DFT results

compound & system & theory & remark & result \\
\hline
aqueous-phase rupture of the Si–O linkage by H2O, facilitated by H$_3$PO$_4$, in tin silicate modeled as the cluster Si(OH)$_3$-OSn(OH)$_3$ & associative pathway, 3 additional explicit waters, etchant concentration 1 mol/L & ωB97M-V/SMD//B3LYP-D4 & this method missed its lab check; includes the metal's uptake of water; the metal may hold too few waters; forms with a further bridge, which can be much lower, were left out & ΔE$_{el}$ of the H-transfer transition state TS3 vs. separated reactants -80.2 kJ/mol \\
oxidation of the Ge–Si bond in the SiGe cluster model Ge(OH)$_3$-SiH$_3$ by HO$_2$⁻ in water & 3 additional explicit water molecules, 1 M etchant, stepwise oxidation & ωB97M-V/SMD//B3LYP-D4 & this method missed its lab check & electronic energy of the third transition state relative to the separated reactants (Ge-O forms and O-O breaks) -58.6 kJ/mol \\
cleavage of the In–As bond by HBr in water for the In(OH)$_2$(H$_2$O)-AsH$_2$ cluster model of InAs & with 3 extra waters treated explicitly, 1 mol L⁻¹ preassembled etchant, metal first coordinates the incoming group & ωB97M-V/SMD//B3LYP-D4 & this method missed its lab check; includes the metal's uptake of water; the metal may hold too few waters & electronic energy change from the separated reactants to transition state 3 (In-As bond dissociation) -77.2 kJ/mol \\